r2SCAN-L predicts that α-Ti [P63/mmc] has a near-Fermi-level density of states (DOS, window half-width ≈ 0.2 eV) of 1.050 states/eV per atom and a mean magnitude of the group velocity on the Fermi surface of 2.703 10⁵ m/s.

vdW-DF gives AlNi6S2 [#107] a near-Fermi-level density of states (DOS, window half-width ≈ 0.2 eV) of 0.600 states/eV per atom.

r2SCAN meta-GGA gives AsGa2Sb [#160] (under biaxial strain of +1% in the (10-10) plane) a near-Fermi-level density of states (DOS, window half-width ≈ 0.2 eV) of 0.019 states/eV per atom.

GGA-PBEsol predicts that BaGa5Ni2 [#71] has a near-Fermi-level density of states (DOS, window half-width ≈ 0.2 eV) of 0.324 states/eV per atom, a Voigt–Reuss–Hill shear modulus of 48.57 GPa, a VRH Young's modulus of 119.6 GPa, a Poisson's ratio (Voigt–Reuss–Hill average) of 0.232, a polycrystalline P-wave velocity of 4.428 km s⁻¹ and a S-wave velocity of the polycrystalline material of 2.617 km s⁻¹.

r2SCAN meta-GGA gives Ag6Au2Bi [#71] (+1.5% shear, axes [100] and [001]) (remark: doubtful) a near-Fermi-level density of states (DOS, window half-width ≈ 0.2 eV) of 0.245 states/eV per atom.

GGA-PBEsol predicts that C2TaTi3Tl2 [#156] (at 4.5 GPa) has a near-Fermi-level density of states (DOS, window half-width ≈ 0.2 eV) of 0.358 states/eV per atom.

GGA-PBEsol gives Ti3PdPt2Si3 [P3m1] (remark: doubtful: the average over energy may be far from the value at the Fermi level itself, and can even change the other way) a near-Fermi-level density of states (DOS, window half-width ≈ 0.2 eV) of 0.637 states/eV per atom.

BEEF-vdW gives Au2Cu3 [I4/mmm] a near-Fermi-level density of states (DOS, window half-width ≈ 0.2 eV) of 0.294 states/eV per atom.

WC predicts that Ag4FeSc5 [#123] has a near-Fermi-level density of states (DOS, window half-width ≈ 0.2 eV) of 0.881 states/eV per atom.

GGA-PBEsol predicts that Ge4Nb3TaY2 [#21] has a near-Fermi-level density of states (DOS, window half-width ≈ 0.2 eV) of 0.319 states/eV per atom.

OFR2 predicts that Hf2Se6Ta [#148] (+1.6% biaxial strain parallel to (0001), zero out-of-plane strain) has a near-Fermi-level density of states (DOS, window half-width ≈ 0.2 eV) of 0.470 states/eV per atom.

AM05 gives Zr4RuSi4 [C2/m] a near-Fermi-level density of states (DOS, window half-width ≈ 0.2 eV) of 0.477 states/eV per atom.

vdW-DF-cx gives Ge2Hf2Ir [#127] a near-Fermi-level density of states (DOS, window half-width ≈ 0.2 eV) of 0.467 states/eV per atom.

optB88-vdW gives Ag2Pd3Sn [#12] a near-Fermi-level density of states (DOS, window half-width ≈ 0.2 eV) of 0.347 states/eV per atom.

DFT-LDA gives Sr2CuO2Cl2 [I4/mmm] (+2% uniaxial strain along [110]) a near-Fermi-level density of states (DOS, window half-width ≈ 0.2 eV) of 0.137 states/eV per atom, a ΔE vs. the undeformed cell of 3.496 meV atom⁻¹ and an axial stress under uniaxial loading (tensile positive) of 3.405 GPa.

BEEF-vdW gives LaSb (lanthanum monoantimonide) [#123] a near-Fermi-level density of states (DOS, window half-width ≈ 0.2 eV) of 0.752 states/eV per atom and a mean magnitude of the group velocity on the Fermi surface of 3.141 10⁵ m/s.